Calculated properties

formula	symmetry	system	theory	remark	result
luzonite Ga0.75Al0.25As	-	Al-site Hf, an ordered alloy	DD-RSH-CAM	this method missed its lab check on levels	zero phonon line (hole capture at charge 0) 1.44 eV; relaxation energy (hole capture at charge 0) 0.08 eV; emission peak if radiative (hole capture at charge 0) 1.36 eV; emission width at 300 K (hole capture at charge 0) 0.15 eV
cubic ordered Mg0.125Zn0.875Se	F-43m, No. 216	interstitial Pd, an ordered alloy	r2SCAN with HSE06 band edges	a lower state may be missing	zero phonon line (electron capture at charge +1) 1.73 eV; relaxation energy (electron capture at charge +1) 0.50 eV; emission width at 300 K (electron capture at charge +1) 0.39 eV
tetragonal ordered In0.5Al0.5P	P-4m2, No. 115	Al-site W	DFT-HSE06	-	zero phonon line (hole capture at charge 0) 1.28 eV; relaxation energy (hole capture at charge 0) 0.11 eV; emission peak if radiative (hole capture at charge 0) 1.17 eV; emission width at 300 K (hole capture at charge 0) 0.18 eV
zinc-blende AlP	F-43m, No. 216	Al-site Rh	DD-RSH-CAM	-	zero phonon line (electron capture at charge +1) 1.67 eV; relaxation energy (electron capture at charge +1) 0.32 eV; mean phonon energy (electron capture at charge +1) 34 meV; lower bound on the Huang Rhys factor (electron capture at charge +1) 9.3; classical barrier to nonradiative capture (electron capture at charge +1) 1.43 eV; emission peak if radiative (electron capture at charge +1) 1.35 eV
Ga3AlP4	P-43m	Rh on Al's site, an ordered alloy	r2SCAN with HSE06 band edges	a lower state may be missing	zero phonon line (electron capture at charge +1) 1.28 eV; relaxation energy (electron capture at charge +1) 0.24 eV; mean phonon energy (electron capture at charge +1) 27 meV; lower bound on the Huang Rhys factor (electron capture at charge +1) 8.9; classical barrier to nonradiative capture (electron capture at charge +1) 1.10 eV; emission width at 300 K (electron capture at charge +1) 0.28 eV
zinc-blende ZnS	F-43m	interstitial Ta	DFT-HSE06	a lower state may be missing; this method missed its lab check on levels	zero phonon line (hole capture at charge +1) 2.35 eV; relaxation energy (hole capture at charge +1) 0.59 eV; mean phonon energy (hole capture at charge +1) 26 meV; lower bound on the Huang Rhys factor (hole capture at charge +1) 23.0; classical barrier to nonradiative capture (hole capture at charge +1) 1.30 eV; emission peak if radiative (hole capture at charge +1) 1.76 eV
cubic ordered AlSb0.125As0.875	F-43m, No. 216	Al-site Na, an ordered alloy, on the 16e site with 4 As neighbours at a mean 2.48 Å	DD-RSH-CAM	-	zero phonon line (electron capture at charge -1) 1.01 eV; relaxation energy (electron capture at charge -1) 0.21 eV; mean phonon energy (electron capture at charge -1) 34 meV; lower bound on the Huang Rhys factor (electron capture at charge -1) 6.3; classical barrier to nonradiative capture (electron capture at charge -1) 0.75 eV; emission peak if radiative (electron capture at charge -1) 0.80 eV
Mg3CdTe4	P-43m	C on Mg's site, an ordered alloy	DD-RSH-CAM	-	zero phonon line (electron capture at charge +1) 2.01 eV; relaxation energy (electron capture at charge +1) 0.37 eV; mean phonon energy (electron capture at charge +1) 22 meV; lower bound on the Huang Rhys factor (electron capture at charge +1) 16.7; classical barrier to nonradiative capture (electron capture at charge +1) 1.84 eV; emission peak if radiative (electron capture at charge +1) 1.64 eV
MgAl2O4 spinel	Fd-3m	Se on O's site	r2SCAN with HSE06 band edges	-	zero phonon line (electron capture at charge +1) 4.89 eV; relaxation energy (electron capture at charge +1) 1.20 eV; mean phonon energy (electron capture at charge +1) 74 meV; lower bound on the Huang Rhys factor (electron capture at charge +1) 16.2; classical barrier to nonradiative capture (electron capture at charge +1) 2.81 eV; emission width at 300 K (electron capture at charge +1) 0.75 eV
tetragonal ordered Ga0.5Al0.5Sb	P-4m2, No. 115	Al-site Hf, an ordered alloy	DD-RSH-CAM	this method missed its lab check on levels	zero phonon line (hole capture at charge 0) 0.80 eV; relaxation energy (hole capture at charge 0) 0.06 eV; emission peak if radiative (hole capture at charge 0) 0.74 eV; emission width at 300 K (hole capture at charge 0) 0.13 eV
cubic ordered Mg0.25Zn0.75Se	P-43m, No. 215	Zn-site Bi, an ordered alloy	DFT-HSE06	a lower state may be missing	zero phonon line (hole capture at charge 0) 2.17 eV; relaxation energy (hole capture at charge 0) 0.81 eV; mean phonon energy (hole capture at charge 0) 15 meV; lower bound on the Huang Rhys factor (hole capture at charge 0) 53.3; classical barrier to nonradiative capture (hole capture at charge 0) 0.57 eV; emission peak if radiative (hole capture at charge 0) 1.36 eV
hexagonal La2O3	P-3m1, No. 164	La-site Fe	DFT-HSE06	this method missed its lab check on levels	zero phonon line (hole capture at charge -1) 3.12 eV; relaxation energy (hole capture at charge -1) 1.79 eV; mean phonon energy (hole capture at charge -1) 43 meV; lower bound on the Huang Rhys factor (hole capture at charge -1) 41.9; classical barrier to nonradiative capture (hole capture at charge -1) 0.25 eV; emission peak if radiative (hole capture at charge -1) 1.34 eV
cubic ordered In0.25Al0.75P	P-43m, No. 215	In-site Ag, an ordered alloy	DD-RSH-CAM	-	zero phonon line (electron capture at charge -1) 1.25 eV; relaxation energy (electron capture at charge -1) 0.20 eV; mean phonon energy (electron capture at charge -1) 37 meV; lower bound on the Huang Rhys factor (electron capture at charge -1) 5.4; classical barrier to nonradiative capture (electron capture at charge -1) 1.39 eV; emission peak if radiative (electron capture at charge -1) 1.05 eV
CuAu-ordered Ga0.5Al0.5As	-	Al-site Re, an ordered alloy	DFT-HSE06	-	zero phonon line (electron capture at charge +1) 1.30 eV; relaxation energy (electron capture at charge +1) 0.08 eV; emission peak if radiative (electron capture at charge +1) 1.22 eV; emission width at 300 K (electron capture at charge +1) 0.15 eV
monoclinic ordered Sc0.125Al0.875N	Cm, No. 8	Al-site Li, an ordered alloy, on the 2a site with 4 N neighbours at a mean 1.91 Å	DD-RSH-CAM	a lower state may be missing	zero phonon line (electron capture at charge -1) 3.69 eV; relaxation energy (electron capture at charge -1) 0.79 eV; mean phonon energy (electron capture at charge -1) 74 meV; lower bound on the Huang Rhys factor (electron capture at charge -1) 10.7; classical barrier to nonradiative capture (electron capture at charge -1) 2.63 eV; emission peak if radiative (electron capture at charge -1) 2.89 eV
Aurivillius-phase SrBi2Ta2O9	Cmc21	Cr on Ta's site	DFT-HSE06	a charge may not be stable; this method missed its lab check on levels	zero phonon line (electron capture at charge -1) 2.23 eV; relaxation energy (electron capture at charge -1) 1.32 eV; mean phonon energy (electron capture at charge -1) 78 meV; lower bound on the Huang Rhys factor (electron capture at charge -1) 17.0; classical barrier to nonradiative capture (electron capture at charge -1) 0.16 eV; emission peak if radiative (electron capture at charge -1) 0.91 eV